Simulation summary

1. KBa2Ge3SbSe (#42): r2SCAN+rVV10 magnetic moment 0.00 μB per atom